Calculations on NaYIn2Cl6 (space group No. 146) with PBEsol yield a theoretical minimum direct energy gap of 3.502 eV.

With r2SCAN, we obtain for Cu2ZnSnS4 (space group No. 40) (under uniaxial strain of +2.4% in the [100] direction) a distance from sulfur to the furthest atom in its first coordination sphere of 2.528 Å and a strain averaged over the two transverse directions of -0.845 %.

Calculations on Sn2TiSe5Te (space group No. 156) with r²SCAN+rVV10 yield an average volume per atom of 26 Å³/atom.

With r²SCAN+rVV10, we obtain for MgNi4Zn3 (space group No. 123) (in the unit cell of MgPd4Zn3) a D(E) averaged from about 0.2 eV below to about 0.2 eV above EF of 0.363 states/eV per atom.

Calculations on CdMgS2 (space group No. 122) with WC yield a conduction-band effective mass of 0.20 m₀.

With r2SCAN, we obtain for Cs2PtCl4IBr (space group I4mm) a directionally averaged hole effective mass (harmonic mean) of 1.251 m₀.

Calculations on W5AlN6 (space group No. 156) with TASK yield a D(E) averaged from about 0.4 eV below to about 0.4 eV above EF of 0.515 states/eV per atom.

Calculations on TiWAl10 (space group No. 149) with r2SCAN (remark: doubtful) yield an average volume per atom of 16 Å³/atom.

With r2SCAN, we obtain for Sb2TeO6 (space group Ccce) an average volume per atom of 14 Å³/atom.

With r2SCAN, we obtain for ScZrN2 (space group No. 123) an E_form of -2.2 eV atom⁻¹.

Calculations on TlHF2 (space group No. 166) with N12 yield a directionally averaged hole effective mass (harmonic mean) of 3.497 m₀, a G_VRH of 4.24 GPa, a Young's modulus E in the Hill approximation of 11.94 GPa, a C11 of 27.31 GPa and a C12 of 15.68 GPa.

With HSE06, we obtain for Ti2Pt2InSb (space group No. 122) an E_form of -0.9 eV atom⁻¹.

Calculations on InAl3P2SbAs (space group No. 8) ((100) biaxial strain, ε = -1%) with PET-MAD-S 1.6+D3(BJ) (machine-learned potential) yield an average volume per atom of 24 Å³/atom.

Calculations on Na3InCl6 (space group No. 146) with HSE06 yield an average volume per atom of 26 Å³/atom.

With HSE06, we obtain for DyMoO4 (space group I41/amd) (remark: doubtful) a theoretical bandgap of 1.4 eV.

With MACE-MPA-0 (machine-learned potential), we obtain for BaAu5 (space group No. 191) an E_form of -0.3 eV atom⁻¹.

With PBEsol, we obtain for K2VCl3F (space group No. 71) (ferromagnetic (001) planes stacked antiferromagnetically) a D(E) averaged from about 0.4 eV below to about 0.4 eV above EF of 0.261 states/eV per atom, a largest on-site spin moment of 2.109 μ_B and an energy relative to the solution obtained from ferromagnetic initial spins of -1.26 meV per V atom.

With PBEsol+SOC, we obtain for ZnGa2SSe3 (space group No. 1) a theoretical bandgap of 1.5 eV.

With mBEEF, we obtain for Tl3ErV2O8 (space group No. 164) (remark: doubtful: it includes the strain energy of another functional's geometry) an E_form of -2.3 eV atom⁻¹.

Calculations on C6H14N4O6 (space group P21/c) (+4.5% biaxial strain in the (100) plane, other dimensions held) with r²SCAN+D3(BJ) yield an energy difference ΔE with respect to the unstrained lattice of 4.365 meV/atom and a mean in-plane normal stress in the tension-positive convention of 1.485 GPa.

With SevenNet-0 (machine-learned potential), we obtain for TiMo3 (space group No. 166) ((11-20) biaxial strain, ε = +1.5%) an energy difference ΔE with respect to the unstrained lattice of 3.389 meV/atom and a mean in-plane normal stress in the tension-positive convention of 2.321 GPa.

With PBEsol+D3(BJ), we obtain for Bi2O2Se (space group No. 139) a theoretical bandgap of 0.4 eV.

With r2SCAN, we obtain for In5Sn2 (space group No. 12) (under uniaxial strain of +0.5% in the [100] direction) (remark: doubtful) a D(E) averaged from about 0.2 eV below to about 0.2 eV above EF of 0.438 states/eV per atom.

Calculations on BaPd2Sb2 (space group No. 139) (under uniaxial strain of +2.4% in the [100] direction) with LDA yield an average volume per atom of 24 Å³/atom.